DFT results

When hexagonal InGaO₃(112̄0) contacted by cubic ThSe(100) is calculated with r²SCAN+rVV10 with HSE06 band edges (remark: this method failed a lab check: a barrier's change between two metals on one substrate), the electron injection barrier is -0.299 eV and the hole injection barrier is 3.60 eV. We ran r²SCAN+rVV10 on F-43m InP(110) on P63/mmc BaAgP(10-10) and found that its W_sep is 0.634 J/m2, its smallest cross-interface atomic separation is 2.37 Å and its interface dipole is 0.790 eV. We ran r²SCAN+rVV10 with HSE06 band edges on R-3c IrF3(10-11) on I41/a HfGeO4(001) and found that its valence-band edge of IrF₃ above that of HfGeO₄ is 1.81 eV and its conduction-band edge of IrF₃ above that of HfGeO₄ is -1.20 eV. When orthorhombic RuSb₂(010)/cubic CdS(110) is calculated with r²SCAN+rVV10, the W_sep is 0.956 J/m2, the smallest cross-interface atomic separation is 2.61 Å and the interface dipole is -0.178 eV. When rhombohedral Ba₃As₂O₈(0001)/orthorhombic Ta₃N₅(110) is calculated with r²SCAN+rVV10 with HSE06 band edges, the valence-band edge of Ba₃As₂O₈ above that of Ta₃N₅ is -2.85 eV and the conduction-band edge of Ba₃As₂O₈ above that of Ta₃N₅ is 1.18 eV. When 1L-Mo₀.₇₅W₀.₂₅Te₂/1L-SnS₂ is calculated with HSE06 with r²SCAN's spin-orbit shift (remark: unreliable, as it has next to no gap), the calculated band gap Eg of SnS₂ is 2.46 eV and the calculated band gap Eg of Mo₀.₇₅W₀.₂₅Te₂ is 1.33 eV. We ran r²SCAN+rVV10 with HSE06 band edges on rhombohedral RbNdSe₂(101̄4) contacted by hexagonal NbN(101̄0) (remark: this method failed a lab check: a barrier's change between two metals on one substrate; 4f levels left out) and found that its electron injection barrier is 2.20 eV and its hole injection barrier is 0.305 eV. We ran r²SCAN+rVV10 with HSE06 band edges on hexagonal BN(0001) contacted by hexagonal Ta₂GaC(0001) (remark: this method failed a lab check: a barrier's change between two metals on one substrate) and found that its electron injection barrier is 2.47 eV and its hole injection barrier is 3.05 eV.